DFT (r2SCAN) run on NbVSe4 [Pm] finished: magnetic moment = 0.33 μB/atom
DFT-PBEsol run on CrPt4Ni3 [I4/mmm] finished: magnetic moment = 0.47 μB/atom
hybrid DFT (HSE06) run on Hf5Mn4Cu [P4/mmm] (remark: doubtful: the run may have ended in a false, metastable or unconverged electronic or spin state) finished: magnetic moment = 0.67 μB/atom
LDA+SOC run on Y2FeAu [P4/mmm] (remark: doubtful) finished: magnetic moment = 0.00 μB/atom
DFT-PBEsol run on Co2AgAl [P4/mmm], constrained to the Co2CuAl lattice finished: magnetic moment = 0.45 μB/atom
r2SCAN+D3(BJ) run on C20H16Br4FeS8Se8 [P-1], (010)-plane biaxial strain: -2.4%, cell clamped out of plane finished: magnetic moment = 0.08 μB/atom
hybrid DFT (HSE06) run on CoPt2Cu3 [Pmmm] finished: magnetic moment = 0.45 μB/atom
DFT (r2SCAN) run on Co2Ag3Cu3 [Amm2] finished: magnetic moment = 0.45 μB/atom
HISS run on manganese aluminum germanide [Pmmn], up-up-down-down antiferromagnetic order finished: magnetic moment = 0.00 μB/atom [lab value: MnAlGe (Cu2Sb type, P4/nmm): saturation moment per atom 0.567 μB]
DFT (LDA) run on Co4CuRhAl2 [Cmmm] finished: magnetic moment = 0.23 μB/atom
DFT (r2SCAN) run on Fe2Ni3Cu [P4/mmm], (110)-plane biaxial strain: +1.5%, cell clamped out of plane finished: magnetic moment = 1.25 μB/atom
MS-B86bl run on LaIrBiO6 [P-31c], constrained to the LaIrSbO6 lattice finished: magnetic moment = 0.11 μB/atom